Calculated properties

Calculations on a 2D sheet of monoclinic Br12LiNaNb2 [Pc, monoclinic] (1L nanosheet) with PET-OMat-S+D3(BJ) (machine-learned potential) yield a cleavage energy of 0.25 J/m².
With LAK, we obtain for a neutral V_Ti center in orthorhombic NbO4Ti [Cmmm, orthorhombic] (24-atom supercell, elemental reference states) (remark: doubtful: it includes the strain energy of another functional's geometry) an E_f of 5.16 eV.
Calculations on the (001) surface of KNiS2 [C2/c] (10.2 Å film) with DFT (r2SCAN) (remark: doubtful: it includes the strain energy of another functional's geometry) yield a surface energy γ of 0.51 J/m².
Calculations on a neutral Al vacancy (site 4 of 8) in Ti3MoAl8 [Imm2] (24-atom cell) with DFT-PBEsol yield a density of states within about 0.4 eV of the Fermi energy of 0.595 states/eV per atom.
With DFT (r2SCAN), we obtain for a (11-20) slab of rhombohedral CuCrSe2 (copper chromium diselenide) [R3m, rhombohedral] (film thickness 7.4 Å) (remark: doubtful: it includes the strain energy of another functional's geometry) a surface energy γ of 0.62 J/m².
With DFT (r2SCAN), we obtain for a neutral Cu_Ru center in rhombohedral Al4CuRu [R-3m, rhombohedral] (24 atoms per supercell) a density of states within about 0.4 eV of the Fermi energy of 0.381 states/eV per atom.
Calculations on a (0001) slab of trigonal Fe2Mn [P-3m1, trigonal] (film thickness 6.0 Å) with DFT-PBEsol (remark: not the ground state; doubtful) yield a density of states within about 0.2 eV of the Fermi energy of 1.358 states/eV per atom, a spin polarization P close to the Fermi level of -15.37 % and a maximum local spin moment of 1.268 μ_B.
Calculations on a (11-20) slab of AlB2-type yttrium diboride [P6/mmm, hexagonal] (film thickness 9.8 Å) with DFT (r2SCAN) yield a density of states within about 0.2 eV of the Fermi energy of 0.470 states/eV per atom.